When HgAgO [F-43m] is calculated with PBE, the DOS within ~0.2 eV of EF is 0.258 states/eV per atom, the mean Fermi speed is 6.431 10⁵ m/s, the shear modulus (VRH average) is 9.27 GPa, the Hill Young's modulus EH is 26.79 GPa, the elastic stiffness constant C11 is 117.3 GPa and the elastic stiffness constant C12 is 62.72 GPa.
When InAlAsN [#25] ((001) in-plane biaxial strain of -1.5%) is calculated with PBE+D3, the calculated electronic band gap is 0.00 eV.
When Ni₄In₃Si₃ [#6] is calculated with SevenNet-0 (machine-learned potential) (remark: doubtful: it relaxed to a cell whose proportions differ from the given one's by over 8%; without LO-TO splitting), the top zone-centre optical mode is 399 1/cm.
We ran r2SCAN on Pd₂GeIn [#21] (P = 7.5 GPa) and found that its DOS within ~0.2 eV of EF is 0.441 states/eV per atom and its mean Fermi speed is 6.321 10⁵ m/s.
When Ta3WC4 [P2/m] is calculated with r2SCAN, the ρ is 14.68 g/cm^3 and the mean NN distance is 2.218 angstrom.
We ran vdW-DF2 on ordered W₀.₅Mo₀.₅OS [#187] (P = 2 GPa) and found that its DOS within ~0.2 eV of EF is 0.169 states/eV per atom.
When NbPCl [#160] is calculated with PBE+D3(BJ), the DOS within ~0.2 eV of EF is 0.829 states/eV per atom and the mean Fermi speed is 2.715 10⁵ m/s.
When HfSi₂ [#225] is calculated with PBE (remark: doubtful: it includes the strain energy of another functional's geometry), the formation energy per atom is 0.25 eV per atom.
When KScSiO₄ [#173] (cell parameters taken from KAlSiO₄) is calculated with r2SCAN, the CBM effective mass is 0.59 m₀.
We ran r2SCAN on Ga2AsSb [R3m] (+3% uniaxial strain along [0001]) and found that its DOS within ~0.2 eV of EF is 0.015 states/eV per atom, its total energy per atom referenced to zero strain is 8.478 meV atom⁻¹ and its tension-positive uniaxial stress is 3.445 GPa.
We ran PBE+U on LiBaFeF₆ [#163] and found that its V/N is 15.3 Å^3/atom.
When RuTiSi₄ [#166] is calculated with PW91, the DOS within ~0.2 eV of EF is 0.377 states/eV per atom.
We ran PBE on VTaTe₄ [#10] and found that its net magnetization is 0.22 μB/atom.
When ordered W₀.₅Mo₀.₅IrCo₂ [#38] is calculated with PW91, the net magnetization is 0.19 μB/atom.
We ran GFN1-xTB (tight binding) on ZrSi₄C₅ [#156] and found that its hole effective mass (harmonic mean over directions) is 1.315 m₀, its elastic stiffness constant C11 is 335.5 GPa, its elastic stiffness constant C12 is 110.9 GPa, its elastic stiffness constant C13 is 80.27 GPa and its elastic stiffness constant C33 is 335.3 GPa.
When MnFeCoNi [#47] is calculated with PBE, the V/N is 11.9 Å^3/atom.
We ran optB88-vdW on Al₂B₄N₅P [#156] (remark: doubtful: it includes the strain energy of another functional's geometry) and found that its formation energy per atom is -0.87 eV per atom.
We ran PBE on zinc-blende GaBi (remark: without LO-TO splitting) and found that its top zone-centre optical mode is 169 1/cm.
When FeCu₂ [#225] is calculated with PBE, the V/N is 14.6 Å^3/atom.
We ran MACE-MPA-0+D3(BJ) (machine-learned potential) on ordered Hf₀.₅Zr₀.₅S₂ [#164] (-4.5% [11̄00] uniaxial strain) and found that its V/N is 21.4 Å^3/atom.
We ran optB88-vdW on HfSSe [#156] and found that its V/N is 24.0 Å^3/atom.
We ran PBE on Cu2ZnHfSe4 [I-42m] (remark: without LO-TO splitting) and found that its top zone-centre optical mode is 228 1/cm.
When a sheet of CuTe (+0.5% biaxial strain in its plane) is calculated with PBEsol, the DOS within ~0.2 eV of EF is 0.323 states/eV per atom.
We ran PBEsol on VCuI₂F [#12] and found that its largest local magnetic moment (spin contribution) is 1.911 μ_B.
When NaMnNiF₆ [#15] is calculated with PBE+U, the net magnetization is 0.67 μB/atom.
We ran PBEsol on LaPrCl₆ [#174] ((0001) in-plane biaxial strain of +0.8%) and found that its largest local magnetic moment (spin contribution) is 1.914 μ_B, its total energy per atom referenced to zero strain is 0.296 meV atom⁻¹ and its avg. in-plane stress (+ = tension) is 0.340 GPa.
We ran r2SCAN on Ga4NP3 [P-4m2] and found that its hole effective mass (harmonic mean over directions) is 0.231 m₀.
When Bi2Te [Cmce] (at 6 GPa) is calculated with PBEsol (remark: doubtful: the average over energy may be far from the value at the Fermi level itself, and can even change the other way), the DOS within ~0.4 eV of EF is 0.455 states/eV per atom.
When ordered Si₀.₅Ge₀.₅ [#194] is calculated with WC (remark: doubtful: it includes the strain energy of another functional's geometry), the energy relative to the P6̄m2 phase is 261.6 meV atom⁻¹.
When Na₂PO₈F [#143] is calculated with LDA (remark: doubtful), the DOS within ~0.4 eV of EF is 0.807 states/eV per atom.
When AlAsO4 [I-4] is calculated with PBEsol, the calculated minimum direct energy gap is 4.373 eV.
When Ga₂AlBAs₄ [#25] is calculated with r2SCAN+D3(BJ), the formation energy per atom is 0.25 eV per atom.